Relaxed structures from a DFT study of interstitial O near the interface of amorphous Al2O3 on amorphous In3GaZn2O8

They can include metastable forms and reference structures, such as a clean host or a free molecule. Learned potentials proposed many of the starting structures, and made any amorphous part.

A periodic cell (Al52Ga10In30O159Zn20), relaxed in r2SCAN:
271
Lattice="11 0 0 0 11 0 0 0 26.1985" pbc="T T T"
O 0.328 10.071 0.227
O 7.537 9.47 0.252
In 8.24 3.512 0.399
In 2.537 3.754 0.632
O 5.549 7.162 0.632
Zn 6.916 0.232 0.802
Zn 3.566 0.353 0.757
O 9.218 5.178 1.017
Ga 5.721 5.262 1.044
In 3.473 7.456 1.105
In 9.39 9.109 1.09
O 5.949 3.18 1.158
O 1.319 7.734 1.173
O 3.84 5.224 1.411
In 0.077 6.039 1.428
Zn 0.041 2.444 1.644
O 9.175 2.237 1.723
O 3.244 9.689 1.722
O 3.256 2.053 1.894
Zn 1.311 9.692 1.997
O 1.026 4.001 2.299
O 5.842 0.092 2.427
O 9.437 7.493 2.418
O 0.851 0.796 2.597
O 8.847 10.515 2.598
O 6.517 5.62 2.748
Zn 8.449 5.734 2.718
In 5.292 2.104 2.801
O 3.963 7.27 3.171
Zn 4.088 5.178 3.408
Ga 10.324 0.088 3.531
Ga 2.322 1.585 3.476
Zn 8.851 2.72 3.543
In 4.293 9.524 3.517
O 0.549 6.545 3.635
O 0.214 9.428 3.684
O 7.13 1.969 3.934
O 9.416 4.502 4.021
O 3.627 0.482 4.228
O 4.665 3.52 4.207
Ga 10.145 7.732 4.164
In 7.261 10.71 4.162
Zn 2.307 7.164 4.266
O 6.106 8.963 4.282
In 0.615 4.497 4.356
In 6.368 6.896 4.52
O 10.002 1.484 4.638
O 2.636 5.328 4.821
O 1.742 2.612 4.901
O 8.471 7.137 4.988
O 2.92 8.821 5.122
Zn 1.107 9.417 5.477
In 6.301 2.873 5.636
O 8.79 10.138 5.622
O 6.779 4.981 5.669
Zn 4.342 0.54 6.017
O 6.371 0.527 6.023
O 10.751 8.05 5.982
In 8.89 4.987 6.052
In 3.138 3.923 6.178
O 0.036 4.905 6.348
O 5.17 6.958 6.258
In 9.128 1.024 6.5
Zn 1.125 1.665 6.527
O 4.489 2.401 6.625
O 8.12 2.956 6.764
O 1 10.754 6.834
In 8.761 8.406 6.909
In 3.944 8.384 6.985
Zn 5.836 5.5 7.313
Zn 0.172 6.564 7.346
O 10.57 2.1 7.502
O 9.079 6.397 7.637
O 1.878 8.085 7.636
O 4.303 10.363 7.579
O 2.069 2.896 7.74
O 4.092 4.766 8.025
In 6.411 10.757 8.059
O 7.119 8.754 8.181
Ga 0.855 9.595 8.252
O 8.352 0.575 8.406
In 3.968 2.521 8.689
O 10.108 9.222 8.814
O 5.927 1.717 8.932
In 7.775 2.751 8.89
O 6.72 4.741 8.896
In 0.324 3.152 9.114
O 4.115 8.037 9.143
Zn 8.449 5.607 9.293
O 0.517 6.778 9.304
Zn 2.328 7.368 9.412
O 9.386 3.894 9.743
O 3.186 1.032 9.881
O 1.675 9.717 9.9
In 3.837 10.066 9.857
In 4.732 5.209 9.993
In 9.326 0.012 10.162
O 5.944 10.255 10.227
Ga 10.297 7.918 10.32
In 6.764 8.283 10.283
O 10.81 1.432 10.375
O 1.741 3.866 10.429
O 8.542 7.169 10.443
Zn 1.467 0.542 10.67
O 4.535 3.257 10.675
Zn 5.948 1.532 10.906
O 7.967 1.613 10.894
O 2.978 6.429 10.955
O 5.825 6.542 11.016
O 9.895 9.477 11.506
Ga 2.928 2.932 11.584
O 10.761 6.838 11.799
In 9.303 2.84 11.896
In 1.293 5.419 11.931
O 3.72 9.532 12.008
In 4.44 7.463 12.233
O 2.119 1.434 12.29
Zn 8.918 6.188 12.251
O 6.295 8.605 12.536
O 10.873 3.935 12.571
O 5.312 1.236 12.682
O 8.131 4.513 12.665
O 2.964 4.322 12.798
Zn 5.494 10.347 12.764
O 10.078 1.333 13.319
Ga 10.015 8.905 13.278
Ga 0.891 1.438 13.628
O 8.768 7.563 13.628
In 2.5 9.416 13.676
O 0.681 8.394 13.912
O 3.483 7.501 14.004
Ga 5.918 2.038 14.19
O 5.702 3.885 14.203
O 0.95 5.609 14.206
Al 0.003 4.173 14.299
Al 7.528 4.195 14.288
Zn 3.883 4.526 14.383
O 7.733 2.39 14.455
In 7.135 8.472 14.515
O 6.318 10.397 14.639
O 1.431 10.96 14.56
O 1.009 2.833 14.801
O 9.452 9.912 14.802
Al 0.768 7.071 15.073
In 9.185 1.038 15.221
O 9.517 4.413 15.261
O 7.321 5.651 15.391
O 3.126 9.368 15.735
O 5.271 1.558 15.909
O 4.084 5.761 15.918
Al 3.694 7.626 15.871
O 5.659 7.666 15.919
O 10.239 7.227 15.976
Al 8.977 5.978 16.052
Al 6.151 0.033 16.256
O 3.05 3.522 16.291
O 1.988 6.909 16.295
Al 9.782 8.958 16.294
Al 1.87 10.506 16.266
Al 5.799 5.843 16.409
Al 1.277 2.617 16.574
O 8.095 8.453 16.605
O 10.428 2.026 16.721
Al 2.406 5.184 16.701
O 7.828 0.375 16.768
O 2.124 1.115 16.884
O 0.316 9.725 16.922
Al 4.566 2.847 16.955
O 0.685 4.321 17.038
O 5.75 4.168 17.23
Al 9.785 3.601 17.303
O 5.515 9.842 17.388
Al 6.562 8.28 17.479
O 8.894 5.183 17.639
O 8.052 2.877 17.783
O 3.912 7.739 17.883
O 6.621 6.418 17.97
Al 7.269 4.43 18.136
O 2.614 10.236 18.23
Al 7.92 1.223 18.317
Al 4.114 9.397 18.351
O 4.227 2.018 18.453
O 2.571 5.294 18.46
Al 2.562 1.115 18.714
Al 0.844 9.62 18.661
O 1.448 2.574 18.755
Al 2.717 6.965 18.934
O 10.214 3.501 19.139
Al 1.102 4.379 19.062
O 6.481 0.62 19.172
O 1.333 8.005 19.159
O 6.83 8.569 19.243
O 9.325 0.882 19.346
O 10.154 9.105 19.263
O 0.049 5.77 19.446
O 0.799 0.219 19.533
Al 10.882 1.858 19.483
Al 7.205 6.835 19.691
O 7.475 4.742 19.884
Al 9.43 5.049 19.902
Al 10.659 7.452 19.901
Al 5.08 1.564 19.969
O 8.916 6.823 20.028
O 4.533 9.385 20.148
Al 6.376 10.02 20.288
Al 9.462 10.359 20.253
O 3.346 0.905 20.407
O 3.416 6.806 20.55
O 1.823 4.317 20.89
O 5.921 6.424 20.872
O 5.89 2.861 20.972
O 7.961 10.23 21.08
O 0.428 1.917 21.236
Al 6.122 4.666 21.313
Al 4.809 7.791 21.302
Al 0.939 0.206 21.433
O 5.56 0.39 21.393
O 2.066 9.843 21.548
Al 3.782 10.506 21.482
O 9.812 4.652 21.608
Al 2.919 5.511 21.629
O 0.128 7.456 21.621
O 10.401 10.415 21.724
O 6.149 8.808 21.988
Al 1.341 3.107 22.075
O 4.341 4.599 22.207
Al 6.481 1.71 22.301
Al 1.679 8.167 22.388
Al 0.079 5.771 22.505
O 3.6 8.278 22.593
O 8.146 2.291 22.688
Al 7.539 9.589 22.666
O 7.16 4.86 22.831
O 1.858 6.308 22.795
O 2.734 2.421 22.996
Al 8.797 4.09 22.955
O 0.602 4.045 23.327
O 3.954 10.924 23.297
O 0.974 0.432 23.424
Al 10.439 10.02 23.425
Al 4.111 3.413 23.506
O 8.963 8.915 23.482
O 7.011 0.092 23.587
O 5.557 2.398 23.691
O 9.801 5.898 23.765
Al 2.611 0.865 23.866
O 0.723 8.818 23.869
O 4.973 6.432 24.11
Al 6.523 5.756 24.239
Al 4.105 7.899 24.22
Al 8.493 1.486 24.259
Al 9.221 7.387 24.421
Al 5.381 10.798 24.352
O 9.802 0.326 24.578
O 9.303 3.366 24.599
O 7.524 7.112 24.847
O 5.343 9.096 24.829
Al 0.03 3.859 24.961
O 3.97 3.395 25.292
Al 0.491 0.616 25.374
O 2.779 8.037 25.357
O 2.308 0.625 25.544
Al 5.646 2.587 25.596
O 6.559 4.597 25.583
Al 0.986 8.413 25.633
O 7.425 1.781 25.663
O 5.15 0.762 25.833
O 10.234 7.766 25.813
Al 6.513 8.206 25.829
O 0.423 2.343 25.877
O 0.978 4.961 25.972

A periodic cell (Al52Ga10In30O159Zn20), relaxed in r2SCAN:
271
Lattice="11 0 0 0 11 0 0 0 26.1985" pbc="T T T"
O 0.377 10.123 0.21
In 8.315 3.479 0.308
O 7.527 9.426 0.264
In 2.522 3.743 0.596
O 5.58 7.091 0.625
Zn 6.886 0.187 0.82
Zn 3.543 0.376 0.756
O 9.269 5.162 0.988
Ga 5.73 5.194 1.057
In 3.5 7.432 1.095
In 9.389 9.128 1.134
O 5.931 3.144 1.162
O 1.351 7.761 1.195
O 3.844 5.197 1.413
In 0.113 6.053 1.451
Zn 0.035 2.491 1.597
O 9.17 2.246 1.72
O 3.263 9.703 1.707
O 3.264 2.069 1.895
Zn 1.325 9.721 1.983
O 1.028 4.018 2.308
O 9.422 7.486 2.444
O 5.848 0.085 2.456
O 0.851 0.822 2.582
O 8.842 10.54 2.602
Zn 8.466 5.703 2.674
In 5.288 2.102 2.825
O 6.539 5.591 2.755
O 3.987 7.272 3.159
Zn 4.08 5.178 3.398
Ga 10.333 0.119 3.518
Ga 2.324 1.595 3.459
Zn 8.85 2.741 3.531
In 4.316 9.539 3.496
O 0.56 6.557 3.647
O 0.207 9.447 3.667
O 7.133 1.978 3.943
O 9.428 4.516 4.029
O 3.653 0.509 4.221
O 4.675 3.539 4.232
Ga 10.146 7.734 4.175
In 7.274 10.712 4.178
Zn 2.328 7.173 4.252
O 6.116 8.966 4.294
In 0.624 4.503 4.369
In 6.389 6.895 4.51
O 9.993 1.499 4.637
O 2.643 5.34 4.825
O 1.758 2.62 4.885
O 8.481 7.153 5.028
O 2.941 8.835 5.098
Zn 1.121 9.419 5.441
In 6.337 2.895 5.649
O 8.812 10.138 5.626
O 6.807 4.995 5.68
O 6.421 0.544 6.047
Zn 4.376 0.559 6.01
O 10.777 8.06 5.984
In 3.187 3.914 6.143
In 8.915 5.021 6.061
O 5.18 6.968 6.248
O 0.054 4.896 6.379
In 9.103 1.03 6.495
Zn 1.161 1.638 6.484
O 4.535 2.407 6.641
O 8.151 2.978 6.79
O 1.105 10.735 6.812
In 8.788 8.42 6.923
In 3.967 8.415 6.955
Zn 5.85 5.519 7.309
Zn 0.217 6.575 7.366
O 10.613 1.979 7.497
O 1.892 8.071 7.633
O 4.332 10.387 7.571
O 2.097 2.893 7.689
O 9.141 6.424 7.659
O 4.125 4.767 8.037
In 6.428 10.785 8.088
O 7.15 8.778 8.198
Ga 0.891 9.612 8.24
O 8.372 0.586 8.435
In 3.974 2.556 8.7
O 10.158 9.223 8.823
In 7.801 2.775 8.91
O 6.765 4.775 8.901
O 5.941 1.758 8.962
In 0.34 3.143 9.01
O 4.15 8.088 9.115
Zn 8.492 5.639 9.304
O 0.587 6.736 9.387
Zn 2.389 7.392 9.378
O 9.454 3.929 9.718
O 3.199 1.063 9.888
O 1.701 9.748 9.893
In 3.857 10.104 9.859
In 4.823 5.218 9.99
In 9.346 0.063 10.207
O 5.959 10.278 10.239
O 1.763 3.841 10.332
Ga 10.341 7.963 10.34
In 6.811 8.321 10.296
O 10.827 1.497 10.398
O 8.591 7.202 10.454
Zn 1.481 0.581 10.667
O 4.535 3.295 10.713
Zn 5.977 1.609 10.938
O 8.001 1.687 10.9
O 3.048 6.458 10.899
O 5.864 6.583 11.021
O 9.942 9.516 11.535
Ga 2.91 2.985 11.597
In 1.255 5.478 11.591
In 9.405 2.926 11.858
O 10.796 6.935 11.873
O 3.719 9.553 12.02
In 4.473 7.509 12.225
O 2.105 1.489 12.304
Zn 8.938 6.209 12.257
O 8.109 4.523 12.531
O 6.311 8.653 12.534
O 10.943 4.146 12.579
O 5.313 1.282 12.69
O 2.838 4.44 12.745
Zn 5.492 10.395 12.783
O 10.053 1.403 13.286
Ga 10.049 8.864 13.298
Ga 0.867 1.413 13.634
O 8.76 7.566 13.64
In 2.483 9.371 13.675
O 3.502 7.473 14.001
O 0.691 8.303 13.994
O 5.692 3.997 14.092
Ga 5.872 2.154 14.185
Al 7.585 4.264 14.208
Zn 3.919 4.789 14.202
Al 0.089 4.231 14.317
O 7.692 2.463 14.47
In 7.136 8.496 14.526
O 1.378 10.91 14.531
O 6.29 10.407 14.633
O 0.916 2.783 14.825
O 1.213 5.453 14.848
O 9.457 9.927 14.789
O 9.475 4.569 14.962
In 9.125 1.073 15.192
Al 0.785 7.095 15.266
O 7.283 5.68 15.357
O 3.146 9.406 15.707
O 5.211 1.606 15.874
O 4.035 5.769 15.887
Al 3.714 7.664 15.903
O 5.641 7.673 15.911
Al 8.963 5.938 15.992
O 10.193 7.234 16.036
Al 6.093 0.071 16.232
O 2.924 3.504 16.343
Al 9.738 8.98 16.302
Al 1.835 10.484 16.253
Al 5.768 5.833 16.385
Al 2.264 5.2 16.534
O 2.02 7.089 16.488
Al 1.209 2.6 16.601
O 8.046 8.526 16.605
O 7.769 0.404 16.75
O 10.328 1.999 16.736
O 2.041 1.083 16.895
Al 4.468 2.874 16.944
O 0.291 9.705 16.931
O 0.514 4.235 17.155
O 5.704 4.164 17.207
O 5.487 9.875 17.38
Al 9.743 3.514 17.486
O 8.848 5.091 17.541
Al 6.517 8.29 17.474
O 7.989 2.834 17.887
O 6.621 6.403 17.949
O 3.995 7.755 17.899
Al 7.229 4.413 18.121
O 2.588 10.206 18.234
Al 7.888 1.166 18.34
O 2.495 5.282 18.347
O 4.191 1.98 18.43
Al 4.114 9.415 18.373
Al 2.519 1.083 18.715
Al 0.823 9.585 18.671
O 1.388 2.523 18.795
Al 2.696 6.948 18.809
Al 1.098 4.356 19.038
O 6.459 0.564 19.212
O 1.312 7.968 19.168
O 6.809 8.554 19.241
O 10.121 3.438 19.284
O 10.138 9.063 19.282
O 9.301 0.822 19.369
O 0.01 5.704 19.516
O 0.777 0.172 19.577
Al 10.853 1.811 19.558
Al 7.192 6.816 19.668
Al 5.048 1.525 19.941
O 7.459 4.731 19.88
Al 10.653 7.411 19.915
Al 9.396 5.015 20.019
O 8.898 6.795 20.044
O 4.524 9.38 20.165
Al 6.371 9.982 20.323
Al 9.457 10.308 20.285
O 3.341 0.868 20.403
O 3.417 6.775 20.453
O 1.852 4.265 20.84
O 5.865 2.842 20.927
O 5.912 6.404 20.855
O 7.958 10.175 21.119
O 0.418 1.881 21.293
Al 6.087 4.655 21.286
Al 4.783 7.762 21.25
O 5.541 0.366 21.433
Al 0.928 0.168 21.474
Al 2.931 5.489 21.542
Al 3.772 10.481 21.505
O 0.116 7.425 21.642
O 2.065 9.816 21.575
O 9.732 4.673 21.744
O 10.395 10.373 21.76
O 6.137 8.758 21.974
Al 1.383 3.083 22.062
O 4.339 4.577 22.168
Al 6.401 1.724 22.252
Al 1.688 8.136 22.39
Al 0.129 5.749 22.548
O 3.613 8.227 22.576
O 8.099 2.124 22.701
O 1.909 6.293 22.731
Al 7.548 9.466 22.678
O 7.13 4.764 22.811
Al 8.688 3.855 22.909
O 2.772 2.383 22.963
O 0.687 4.054 23.299
O 3.934 10.872 23.335
O 0.978 0.403 23.461
Al 4.112 3.414 23.498
O 8.989 8.835 23.496
Al 10.458 9.965 23.459
O 5.553 2.374 23.679
O 7.018 10.931 23.669
Al 2.615 0.867 23.886
O 0.746 8.776 23.884
O 10.162 5.951 24.015
O 4.999 6.359 24.109
Al 8.316 1.17 24.234
Al 6.55 5.684 24.239
Al 4.114 7.818 24.202
Al 5.356 10.706 24.383
Al 9.3 7.356 24.498
O 9.781 0.266 24.582
O 9.271 3.517 24.554
O 7.578 7.032 24.837
O 5.353 9.004 24.828
Al 10.963 4.116 24.894
O 3.983 3.39 25.278
Al 0.464 0.705 25.363
O 2.8 8.003 25.353
O 2.291 0.775 25.571
Al 5.649 2.569 25.6
O 6.573 4.524 25.579
O 7.422 1.729 25.658
Al 1.012 8.433 25.658
O 5.146 0.721 25.83
O 0.335 2.456 25.823
Al 6.545 8.132 25.822
O 10.242 7.838 25.897
O 1.043 5.032 25.986

A periodic cell (Al52Ga10In30O159Zn20, net moment 2 μB), relaxed in r2SCAN:
271
Lattice="11 0 0 0 11 0 0 0 26.1985" pbc="T T T"
O 7.536 9.477 0.249
O 0.331 10.076 0.223
In 8.237 3.524 0.403
In 2.54 3.764 0.632
O 5.546 7.168 0.631
Zn 6.927 0.24 0.81
Zn 3.573 0.359 0.765
O 9.214 5.19 1.025
Ga 5.721 5.271 1.048
In 3.471 7.466 1.111
In 9.391 9.118 1.086
O 5.953 3.191 1.157
O 1.318 7.739 1.171
O 3.84 5.233 1.413
In 0.078 6.043 1.432
Zn 0.043 2.464 1.641
O 9.178 2.255 1.728
O 3.248 9.694 1.73
O 3.26 2.064 1.894
Zn 1.314 9.704 1.989
O 1.027 4.02 2.299
O 5.839 0.112 2.426
O 9.433 7.507 2.417
O 0.85 0.816 2.582
O 8.839 10.535 2.578
Zn 8.442 5.75 2.725
In 5.298 2.12 2.801
O 6.511 5.63 2.754
O 3.948 7.277 3.18
Zn 4.081 5.186 3.412
Ga 10.316 0.11 3.509
Ga 2.319 1.595 3.47
Zn 8.853 2.74 3.55
In 4.273 9.519 3.543
O 0.548 6.558 3.639
O 0.212 9.45 3.663
O 7.136 1.985 3.939
O 9.421 4.519 4.03
In 7.245 10.72 4.149
O 3.602 0.476 4.233
O 4.668 3.53 4.206
Ga 10.142 7.749 4.155
Zn 2.301 7.17 4.289
O 6.105 8.963 4.263
In 0.616 4.509 4.361
In 6.349 6.9 4.538
O 10.017 1.499 4.633
O 2.636 5.332 4.829
O 1.74 2.624 4.894
O 8.462 7.142 4.986
O 2.911 8.82 5.157
Zn 1.102 9.448 5.451
In 6.295 2.89 5.637
O 8.778 10.158 5.593
O 6.784 4.996 5.683
Zn 4.318 0.545 6.022
O 6.348 0.535 6.009
O 10.737 8.091 5.956
In 8.901 5.016 6.059
In 3.126 3.932 6.193
O 5.14 6.962 6.271
O 0.055 4.933 6.359
In 9.116 1.034 6.479
Zn 1.117 1.665 6.504
O 4.481 2.41 6.622
O 8.13 2.971 6.753
O 0.996 10.757 6.837
In 8.753 8.423 6.873
In 3.897 8.356 7.048
Zn 5.827 5.511 7.329
Zn 0.223 6.616 7.321
O 10.561 2.124 7.482
O 9.137 6.435 7.639
O 4.269 10.37 7.587
O 2.064 2.873 7.739
O 1.806 7.99 7.673
O 4.093 4.748 8.049
In 6.397 10.768 8.037
O 7.113 8.767 8.14
Ga 0.86 9.571 8.231
O 8.34 0.592 8.38
In 3.969 2.529 8.694
O 10.098 9.261 8.801
O 5.929 1.724 8.912
In 7.769 2.776 8.877
O 6.748 4.767 8.893
In 0.341 3.142 9.121
O 4.171 8.071 9.184
Zn 8.49 5.622 9.279
O 0.444 6.803 9.419
Zn 2.316 7.427 9.568
O 9.403 3.896 9.736
O 1.7 9.695 9.873
In 3.857 10.096 9.869
O 3.193 1.071 9.953
In 4.708 5.204 10.023
In 9.304 0.029 10.133
In 6.671 8.257 10.202
O 5.97 10.275 10.222
Ga 10.223 7.994 10.302
O 10.812 1.418 10.351
O 1.802 3.788 10.429
O 8.507 7.207 10.433
Zn 1.442 0.493 10.677
O 4.585 3.242 10.686
Zn 5.958 1.546 10.899
O 7.968 1.621 10.88
O 3.011 6.38 11.034
O 5.843 6.516 11.036
O 9.93 9.505 11.503
Ga 2.983 2.79 11.573
O 10.799 6.721 11.658
In 9.305 2.832 11.89
In 1.383 5.301 11.954
O 3.727 9.529 12.01
Zn 8.854 6.213 12.202
O 2.106 1.33 12.313
In 4.457 7.46 12.254
O 6.294 8.595 12.54
O 10.901 3.873 12.566
O 5.316 1.237 12.683
O 8.151 4.517 12.657
O 2.959 4.136 12.847
Zn 5.512 10.346 12.765
O 10.063 1.299 13.315
Ga 10.016 8.994 13.295
Ga 0.876 1.42 13.639
O 8.808 7.598 13.559
In 2.5 9.43 13.669
O 0.679 8.367 13.825
O 3.465 7.501 14.007
Ga 5.928 2.049 14.184
O 5.732 3.897 14.21
O 0.936 5.597 14.161
Al 7.562 4.201 14.289
Al 10.997 4.153 14.29
O 7.746 2.391 14.448
Zn 3.898 4.492 14.382
In 7.142 8.445 14.5
O 6.345 10.384 14.639
O 1.384 10.929 14.58
O 0.982 2.809 14.818
O 9.46 9.921 14.831
Al 0.772 7.067 15.023
In 9.185 1.047 15.235
O 9.502 4.416 15.23
O 7.332 5.677 15.373
O 3.12 9.364 15.733
O 5.278 1.554 15.902
O 4.082 5.749 15.908
O 10.245 7.224 15.938
Al 3.686 7.618 15.861
O 5.655 7.66 15.912
Al 8.986 5.975 16.048
Al 6.157 0.026 16.249
O 3.043 3.511 16.303
O 1.976 6.893 16.263
Al 9.786 8.944 16.307
Al 1.863 10.494 16.276
Al 5.801 5.836 16.394
Al 1.274 2.61 16.587
O 8.1 8.428 16.596
O 10.42 2.019 16.745
Al 2.403 5.178 16.697
O 7.83 0.371 16.775
O 2.12 1.105 16.888
O 0.316 9.706 16.936
Al 4.567 2.839 16.954
O 0.673 4.317 17.036
O 5.755 4.161 17.217
Al 9.785 3.592 17.328
O 5.516 9.834 17.381
Al 6.561 8.271 17.47
O 8.895 5.176 17.628
O 8.05 2.874 17.795
O 3.901 7.733 17.874
O 6.62 6.409 17.964
Al 7.266 4.431 18.134
O 2.614 10.228 18.235
Al 7.918 1.218 18.324
Al 4.116 9.39 18.346
O 4.229 2.011 18.453
O 2.564 5.296 18.454
Al 2.562 1.11 18.717
Al 0.847 9.614 18.673
O 1.447 2.572 18.753
Al 2.718 6.962 18.939
Al 1.101 4.379 19.067
O 6.48 0.612 19.173
O 10.213 3.499 19.153
O 1.333 7.997 19.165
O 6.83 8.564 19.235
O 10.155 9.102 19.271
O 9.324 0.88 19.353
O 0.044 5.766 19.45
O 0.801 0.217 19.536
Al 10.882 1.854 19.487
Al 7.203 6.831 19.688
O 7.476 4.74 19.883
Al 9.427 5.047 19.915
Al 10.657 7.448 19.907
Al 5.08 1.558 19.972
O 8.914 6.82 20.028
O 4.534 9.379 20.145
Al 6.376 10.013 20.287
Al 9.462 10.357 20.26
O 3.346 0.901 20.41
O 3.419 6.802 20.552
O 1.825 4.316 20.89
O 5.92 6.419 20.869
O 5.893 2.855 20.974
O 7.96 10.225 21.081
O 0.431 1.917 21.238
Al 6.121 4.662 21.315
Al 4.811 7.787 21.303
Al 0.941 0.207 21.44
O 5.559 0.384 21.394
O 2.064 9.84 21.546
Al 3.782 10.5 21.485
O 9.811 4.654 21.617
Al 2.921 5.51 21.632
O 0.126 7.454 21.626
O 10.401 10.419 21.729
O 6.151 8.803 21.985
Al 1.343 3.108 22.078
O 4.343 4.597 22.206
Al 6.482 1.703 22.305
Al 1.677 8.168 22.39
Al 0.08 5.772 22.513
O 3.601 8.283 22.591
O 8.146 2.292 22.69
Al 7.537 9.589 22.668
O 7.159 4.862 22.832
O 1.86 6.31 22.796
O 2.736 2.424 22.998
Al 8.793 4.089 22.959
O 0.605 4.049 23.328
O 3.954 10.925 23.299
O 0.979 0.434 23.427
Al 10.438 10.022 23.43
Al 4.114 3.414 23.508
O 8.962 8.918 23.485
O 7.008 0.094 23.585
O 5.559 2.398 23.692
O 9.804 5.901 23.774
Al 2.615 0.868 23.871
O 0.723 8.82 23.869
O 4.972 6.436 24.1
Al 6.522 5.762 24.238
Al 4.105 7.904 24.22
Al 8.501 1.496 24.265
Al 9.22 7.391 24.425
Al 5.381 10.803 24.356
O 9.805 0.332 24.58
O 9.304 3.369 24.602
O 7.522 7.118 24.847
O 5.344 9.099 24.827
Al 0.031 3.866 24.961
O 3.974 3.401 25.293
Al 0.496 0.622 25.377
O 2.78 8.042 25.358
O 2.312 0.631 25.549
Al 5.648 2.591 25.598
O 6.56 4.606 25.583
Al 0.987 8.415 25.633
O 7.429 1.788 25.667
O 5.152 0.768 25.835
O 10.233 7.773 25.814
Al 6.513 8.212 25.83
O 0.424 2.35 25.875
O 0.978 4.968 25.971
